{"formula": "Mo(CH2CHCH2)Cp(CO)2 adsorbed on Mo(321)", "xc": "detailed balance with unit sticking on optB88-vdW//rev-vdW-DF2", "remark": "the same calculation in rev-vdW-DF2 missed its lab check on binding energies; some starts fell apart, so it may be short-lived", "log10 of the desorption rate constant in s⁻¹ (200 °C)": -36.7, "log10 of the desorption rate constant in s⁻¹ (300 °C)": -26.6, "log10 of the desorption rate constant in s⁻¹ (400 °C)": -19.6}